PET-OMat-S (machine-learned potential) gives V2Co3Cu3 (space group C2/m, monoclinic) (uniaxial strain ∥ [001]: -3%) a strain energy of 3.857 meV atom⁻¹ and a uniaxial tensile stress (negative in compression) of -3.361 GPa.

GGA-PBEsol gives Li2BaTa2O7 (space group I4/mmm, tetragonal) (in the unit cell of Li2SrTa2O7) a wavenumber of the lowest-lying optical phonon at the Brillouin zone centre (negative if imaginary) of 79.57 cm-1, a relative permittivity ε_r (electronic contribution, averaged over directions) of 4.846, a directionally averaged long-wavelength refractive index of 2.201 and a birefringence (n_e − n_o) of -0.121.

HSE predicts that AlN (aluminum nitride) (space group Fm-3m, cubic) has a theoretical electronic band gap of 5.80 eV. Measurements on AlN (phase not stated) find a band gap of 6.0 eV (gate dielectric).

HSE gives Ir2ClBr5 (space group Amm2) a theoretical E_g^dir of 2.496 eV.